Relaxed structures from a DFT study of a Ga vacancy near the interface of Al2O3 on Ga-terminated GaAs(001)

They can include metastable forms and reference structures, such as a clean host or a free molecule. Learned potentials proposed many of the starting structures, and made any amorphous part.

A periodic cell (Al112As96Ga111H4O190, charge +3), relaxed in HSE06:
513
Lattice="11.3358 11.3358 0 -11.3358 11.3358 0 -0.0466 0.1965 31.2178" pbc="T T T"
Ga 8.654 8.687 0.146
O 1.768 4.122 0.22
Ga -2.684 8.684 0.16
Ga -8.775 8.819 0.235
Ga 2.573 8.811 0.214
O 1.733 15.421 0.231
Ga -11.215 11.246 0.313
Ga 0.122 11.235 0.31
Ga -3.184 14.079 0.255
Ga 8.157 14.075 0.264
Ga -5.554 16.835 0.316
Ga 5.783 16.827 0.337
Ga -6.087 11.801 0.49
Ga 5.256 11.8 0.472
Ga 2.852 2.909 0.965
Ga 2.853 14.227 0.952
As -1.535 4.288 1.388
As -1.534 15.623 1.382
As 1.251 7.148 1.468
As -4.29 7.257 1.494
As 7.053 7.258 1.48
As 1.241 18.481 1.47
As -1.456 10.04 1.741
As 4.09 10.048 1.693
As 9.877 10.042 1.734
As -7.256 10.052 1.715
As 1.324 1.338 1.906
As 1.328 12.662 1.903
As -4.384 12.791 1.873
As 6.946 12.788 1.872
As 4.361 4.435 1.959
As 4.348 15.759 1.958
Ga -2.899 5.727 2.917
Ga -2.893 17.064 2.908
Ga -0.142 2.953 2.987
Ga 2.673 5.83 3.024
Ga -0.056 8.517 3.048
Ga -5.757 8.588 3.005
Ga 5.592 8.593 2.988
Ga -0.132 14.291 2.979
Ga 2.667 17.164 3.025
Ga -0.062 19.854 3.046
Ga -2.905 11.365 3.189
Ga 8.426 11.361 3.182
Ga -8.576 11.344 3.295
Ga 2.769 11.336 3.285
Ga -5.651 14.287 3.326
Ga 5.677 14.282 3.327
As 1.304 4.336 4.441
As -1.509 7.109 4.442
As 1.306 15.673 4.449
As -1.509 18.445 4.442
As -1.52 1.541 4.503
As 4.141 7.215 4.452
As -4.361 9.941 4.524
As 6.977 9.943 4.525
As -1.507 12.886 4.502
As 4.128 18.537 4.471
As -4.23 4.414 4.57
As 1.304 9.912 4.576
As -7.153 12.833 4.612
As 4.181 12.827 4.614
As -4.217 15.756 4.564
As 1.295 21.244 4.578
Ga 2.703 2.927 5.921
Ga -0.098 5.726 5.891
Ga 5.563 5.783 5.873
Ga -2.924 8.515 5.898
Ga 8.416 8.516 5.897
Ga -0.097 11.421 5.901
Ga 11.224 11.41 5.902
Ga 2.712 14.268 5.93
Ga -0.092 17.07 5.899
Ga 5.553 17.103 5.901
Ga -2.896 2.926 5.967
Ga 2.76 8.559 5.962
Ga -5.739 11.387 5.97
Ga 5.602 11.39 5.973
Ga -2.882 14.274 5.965
Ga 2.74 19.887 5.976
As 1.305 1.476 7.343
As 4.162 4.343 7.304
As 1.318 7.137 7.339
As -1.518 9.985 7.304
As 9.815 9.97 7.322
As -4.316 12.835 7.348
As -1.486 4.326 7.37
As -4.363 7.147 7.354
As 6.976 7.149 7.351
As -7.183 9.981 7.37
As 4.161 9.988 7.377
As 1.314 12.826 7.354
As 7.007 12.834 7.371
As -1.476 15.674 7.38
As 4.156 15.659 7.353
As 1.298 18.475 7.377
Ga 2.744 5.73 8.728
Ga -0.108 8.575 8.729
Ga -2.901 11.405 8.74
Ga 8.432 11.4 8.743
Ga -5.78 14.235 8.722
Ga -0.109 2.879 8.763
Ga -2.948 5.714 8.756
Ga -5.771 8.569 8.77
Ga 5.565 8.559 8.768
Ga -8.616 11.387 8.763
Ga 2.741 11.41 8.769
Ga -0.095 14.234 8.781
Ga 5.566 14.222 8.794
Ga -2.937 17.069 8.76
Ga 2.738 17.071 8.767
Ga -0.121 19.918 8.792
As 1.331 4.306 10.128
As -4.331 10.003 10.138
As -1.536 7.163 10.151
As 4.129 7.155 10.184
As 1.295 10.003 10.179
As 7.001 9.988 10.162
As -7.174 12.803 10.153
As -1.506 12.809 10.21
As 4.162 12.768 10.247
As 9.822 12.791 10.208
As -4.336 15.617 10.166
As 6.986 15.645 10.222
As 1.31 15.66 10.179
As -1.581 18.504 10.233
As 4.139 18.497 10.193
As 1.316 21.317 10.232
Ga 2.686 2.846 11.517
Ga -0.104 5.714 11.499
Ga 5.572 5.708 11.521
Ga -2.961 8.579 11.557
Ga 2.679 8.568 11.581
Ga 5.653 11.345 11.643
Ga -5.739 11.389 11.558
Ga -0.08 11.418 11.639
Ga -2.957 14.191 11.622
Ga 2.722 14.246 11.568
Ga 8.384 14.18 11.621
Ga -0.106 17.09 11.582
Ga 5.574 17.111 11.604
Ga 8.366 8.648 11.651
Ga 11.246 11.413 11.651
Ga 2.728 19.881 11.655
As -1.448 4.284 12.938
As 4.138 4.269 12.877
As 1.243 7.146 12.995
As -4.379 7.24 13.028
As -7.1 9.967 12.994
As -1.535 9.96 12.998
As 1.362 12.852 13.047
As -1.543 15.676 12.985
As 4.105 15.687 12.952
As 1.348 1.511 13.06
As 6.843 7.172 13.065
As 4.176 9.858 13.086
As 9.839 9.971 13.095
As -4.37 12.765 13.068
As 6.955 12.793 13.124
As 1.273 18.45 13.069
Ga -2.882 5.742 14.212
Ga 2.731 5.676 14.224
As 4.813 7.801 14.389
Ga -0.2 8.523 14.439
Ga -8.492 11.391 14.362
Ga 2.89 11.497 14.445
Ga -5.92 14.183 14.352
Ga -0.082 14.331 14.431
Ga 5.448 14.302 14.396
Ga -2.937 17.121 14.388
Ga 0.017 3.05 14.47
Ga -2.964 11.27 14.471
Ga 8.472 11.414 14.49
Ga 2.74 17.038 14.456
Ga -0.076 19.899 14.535
Ga -5.818 8.579 14.58
As -4.38 4.456 15.566
As 1.365 10.038 15.619
As -4.435 15.654 15.602
As -1.52 12.82 15.732
As -1.417 1.576 15.846
As -1.544 6.992 15.85
As -9.782 9.932 15.785
As -7.2 12.818 15.887
As -1.582 18.431 15.936
As 3.983 18.518 15.903
As 1.531 4.406 16.012
As 4.087 13.002 16
As 1.308 15.665 15.968
As -4.278 9.912 16.083
As 7.329 10.219 16.372
H -5.195 16.438 16.639
Ga 5.477 8.599 16.696
Ga -3.101 14.18 16.913
Ga 8.249 14.335 16.916
Ga -11.062 11.561 16.985
Ga 0.114 11.593 16.989
Ga 5.589 17.139 17.067
Ga 5.887 11.933 17.247
Ga 0.184 6.019 17.333
Ga -5.506 11.695 17.255
Ga -3.19 7.996 17.351
Ga 0.143 17.34 17.372
Ga -8.68 13.951 17.536
Ga -3.04 19.58 17.55
Ga 2.189 9.047 17.619
Ga 2.329 14.095 17.622
Ga 2.676 19.914 17.687
O 0.792 7.788 17.927
O 4.032 8.818 17.883
O -4.31 13.064 17.894
O 6.977 13.298 17.931
O 0.93 19.024 17.931
O -4.699 7.122 17.98
H 5.016 16.037 18.043
O 6.506 7.728 18.062
O -9.932 12.586 18.159
O 1.225 12.594 18.18
O -0.209 10.436 18.43
O -2.584 15.007 18.441
O -2.612 3.804 18.477
O -0.111 21.785 18.455
O -7.001 8.409 18.641
O 3.526 3.693 18.686
O -6.546 11.269 18.723
O 4.854 11.298 18.674
O -2.005 8.023 18.889
Al -0.386 8.746 18.853
Al -0.116 20.086 18.888
O -0.067 5.162 18.958
O 2.825 15.216 19.02
O -0.061 16.416 18.953
O -1.804 19.391 18.965
O -8.989 9.968 19.218
O 2.262 10.088 19.227
Al 4.025 9.86 19.501
Al -10.141 11.32 19.535
Al -3.754 13.709 19.503
Al 7.572 13.848 19.538
Al -5.543 7.618 19.565
Al 1.028 11.374 19.594
Al -1.306 3.934 19.694
Al -1.271 15.185 19.68
Al 5.954 7.646 19.842
Al -7.286 9.745 19.809
Al 5.288 12.123 20.139
O -4.866 15.07 20.061
O 6.396 15.14 20.133
Al -6.796 15.283 20.087
Al 4.397 15.397 20.088
O 5.013 5.936 20.2
Al -6.111 12.118 20.166
Al 1.4 16.088 20.16
O 4.906 17.378 20.209
O -2.144 2.348 20.281
O 0.403 3.247 20.346
Al 1.24 4.888 20.283
O 1.848 6.674 20.31
O -4.395 12.081 20.335
O 6.993 12.141 20.32
O -2.166 13.609 20.285
O 1.89 17.928 20.318
O -4.032 6.924 20.441
O -5.26 9.324 20.438
O 6.299 9.388 20.443
O 0.362 14.493 20.357
O -3.863 18.198 20.391
Al -2.506 7.705 20.628
O 4.222 8.308 20.586
O -0.068 8.649 20.601
O 4.381 13.54 20.677
Al -2.362 19.063 20.661
O 0.077 19.967 20.657
O -0.448 11.296 20.792
O 10.953 11.332 20.793
O -6.897 13.558 20.843
Al -4.014 16.475 20.806
O -2.291 4.95 20.888
Al -4.111 5.221 20.85
Al 3.504 6.609 20.904
O -2.228 16.191 20.886
O 1.851 12.243 21.003
O -9.425 12.251 20.961
O 2.992 4.629 21.133
O -2.616 9.384 21.132
O 4.291 10.94 21.086
Al 3.476 18.016 21.066
O -7.458 8.422 21.164
O 8.843 9.394 21.21
Al -4.013 10.504 21.229
Al 7.464 10.567 21.234
O -7.054 10.997 21.208
Al 9.781 12.509 21.349
O 3.104 15.976 21.291
Al 0.526 7.156 21.443
Al -1.589 12.483 21.393
Al 0.598 18.395 21.468
Al 0.933 2.212 21.634
Al -0.975 9.839 21.641
Al -0.82 21.183 21.638
O 0.263 5.372 21.708
Al 0.915 13.573 21.707
O 0.363 16.597 21.701
Al 3.399 12.511 21.78
Al -7.932 12.507 21.871
O -1.471 7.175 22.076
Al 5.097 9.365 22.068
O -1.371 18.441 22.056
O 8.615 11.652 22.244
Al -6.311 9.269 22.281
O -2.745 11.572 22.251
Al -1.394 5.302 22.447
Al -1.294 16.565 22.423
O -4.536 16.538 22.501
O -0.535 1.923 22.597
O -4.553 5.232 22.566
O -0.553 13.199 22.64
O 3.587 6.673 22.73
O 2.207 2.709 22.789
O 6.501 10.388 22.817
O 2.194 14.076 22.835
Al 2.966 4.416 22.939
O 6.069 7.918 22.899
O -4.858 10.334 22.863
O 3.558 17.884 22.93
O 1.039 7.717 23.022
O -5.283 7.881 23.064
Al 3.003 15.818 23.054
O 1.071 19.007 23.069
Al 5.401 6.228 23.226
O -2.318 3.875 23.334
O 3.694 9.407 23.33
O -0.58 9.709 23.349
O -4.645 13.442 23.279
O 6.69 13.458 23.27
O -2.296 15.18 23.339
Al -5.933 6.193 23.361
O 4.045 12.155 23.376
O -0.525 21.057 23.361
O -7.329 12.145 23.484
Al -4.085 15.129 23.511
Al 7.224 15.141 23.542
O -6.721 15.78 23.498
O -7.615 9.388 23.625
O 4.658 15.722 23.624
Al 2.655 7.942 23.737
Al -3.653 11.682 23.784
Al 7.689 11.721 23.772
Al 2.666 19.233 23.836
Al -0.691 7.64 23.866
Al -0.66 18.942 23.875
Al -1.476 2.479 24.001
Al 7.136 8.902 24.03
Al -1.477 13.788 24.038
O -0.713 5.848 24.051
Al -4.188 8.867 24.124
O -0.685 17.146 24.051
O 1.536 12.002 24.248
O -9.83 12.034 24.284
Al -5.981 12.924 24.287
Al 5.346 12.942 24.266
Al 3.121 10.877 24.351
O 2.062 4.436 24.491
O 8.262 10.198 24.54
Al 0.429 10.649 24.488
Al -8.237 10.883 24.496
Al 0.408 22.014 24.53
Al 1.553 2.574 24.616
O -3.071 10.187 24.587
Al 1.562 13.908 24.626
O 2.055 15.77 24.577
O -2.53 7.819 24.711
O -2.526 19.156 24.657
O 8.789 12.751 24.848
O 1.848 9.647 24.933
O -2.555 12.721 24.86
O -0.158 3.107 24.95
O 5.292 6.329 24.972
O -0.154 14.416 24.974
O -6.039 6.288 25.105
O -9.548 9.713 25.083
O -4.551 15.559 25.135
O -4.892 11.833 25.231
O 6.45 11.85 25.211
O 6.81 15.543 25.186
Al -6.352 15.824 25.302
Al -0.473 4.815 25.417
O 2.366 7.176 25.401
O -6.697 14.013 25.439
Al 5.004 15.784 25.424
Al -0.466 16.129 25.429
O 6.096 8.966 25.549
Al -1.823 9.397 25.527
O 4.642 13.969 25.479
O 2.332 18.517 25.504
Al -1.849 20.726 25.499
O -0.268 8.207 25.569
O -5.211 8.959 25.647
O -0.298 19.519 25.593
O -0.674 10.78 25.841
O 4.017 11.368 25.846
O -0.736 22.126 25.843
Al 2.263 5.458 25.962
O -7.318 11.418 25.953
Al 2.248 16.79 26.043
Al 1.391 8.454 26.192
Al 5.844 7.339 26.274
O -1.957 16.457 26.334
Al 1.345 19.799 26.269
O 2.035 2.322 26.375
O -1.944 5.133 26.351
Al -5.484 7.336 26.366
Al -5.672 10.527 26.4
Al 5.672 10.527 26.351
Al -3.528 12.483 26.441
Al 7.808 12.496 26.431
O 2.026 13.602 26.372
Al -2.382 7.108 26.527
Al -2.385 18.436 26.492
O 3.788 4.891 26.576
Al 3.697 13.018 26.568
Al -7.616 13.1 26.592
Al -3.733 4.572 26.74
O 0.658 5.246 26.699
Al -3.755 15.905 26.698
O 3.761 16.193 26.658
O 0.627 16.563 26.749
O -3.996 6.509 26.832
O -4.015 17.84 26.751
O -3.414 14.123 27.032
O -2.438 8.918 27.109
O 7.925 14.121 27.052
O -2.473 20.24 27.081
O 4.626 7.241 27.54
O -6.721 7.239 27.605
Al -0.783 11.088 27.575
Al 10.539 11.093 27.57
O -4.643 11.494 27.625
O 6.701 11.48 27.598
O 2.102 9.022 27.714
Al 0.863 2.307 27.775
O 4.834 9.839 27.811
O -2.25 12.022 27.799
O 9.082 12.032 27.812
Al 0.861 13.631 27.777
O -5.276 15.869 27.797
O 6.046 15.864 27.807
O 2.094 20.348 27.789
O -6.504 9.842 27.861
O -0.661 3.174 27.988
O -1.385 6.918 28
O -10.636 11.899 28.023
O 0.71 11.89 28.041
O -0.664 14.493 27.99
O -1.414 18.248 27.988
Al -0.955 5.173 28.113
Al -0.958 16.508 28.109
Al 4.524 5.545 28.224
O -6.979 13.03 28.209
O 4.348 12.976 28.177
Al 4.5 16.877 28.273
Al -2.319 2.654 28.437
Al -7.583 8.541 28.418
Al 3.754 8.535 28.36
Al -2.325 13.995 28.428
O -0.315 9.698 28.526
O -0.329 21.032 28.505
O -2.719 4.517 28.751
Al -1.663 8.549 28.779
Al -6.512 11.324 28.774
Al 4.834 11.295 28.762
O -2.709 15.847 28.757
Al -1.686 19.883 28.756
Al 1.436 10.341 28.916
Al -9.909 10.36 28.921
O 3.029 5.383 29.037
O 1.864 2.846 29.113
O 1.876 14.177 29.103
O 3.006 16.743 29.094
Al -3.647 11.454 29.231
Al 7.696 11.453 29.213
Al -4.398 4.853 29.3
O -8.313 11.306 29.282
O 3.034 11.276 29.281
Al -4.388 16.194 29.289
Al 3.14 13.041 29.504
Al -8.197 13.065 29.524
O 0.099 5.346 29.576
O 0.086 16.679 29.581
O -5.672 6.014 29.745
O 5.675 6.03 29.721
O -2.912 9.841 29.721
O 8.421 9.837 29.703
Al 1.726 4.593 29.762
Al 1.706 15.916 29.778
O -3.052 13.183 29.874
O 8.288 13.184 29.883
O 3.498 8.481 30.032
O -7.8 8.488 30.094
O 6.01 11.442 30.07
O -5.335 11.453 30.087
H -0.58 0.952 30.398
H -0.586 12.28 30.403
O -1.557 7.717 30.474
O -1.562 19.055 30.459
O 1.183 10.141 30.7
O 1.176 21.483 30.701
O -4.44 15.562 30.922
O 6.903 15.56 30.933
O 3.935 13.297 31.03
Ga -0.477 6.251 31.136
O -7.408 13.303 31.054
Ga -0.49 17.591 31.131
